1. Mo3Se4S2, freestanding sheet: PBE (remark: doubtful: the cell and its end members may not have kept one structure) alloy formation energy referenced to the corresponding MoSe2 and MoS2 sheets -1.876 meV/atom
2. Mo3SeS5, freestanding sheet: WC (remark: doubtful: it includes the strain energy of another functional's geometry) alloy formation energy referenced to the corresponding MoSe2 and MoS2 sheets -0.284 meV/atom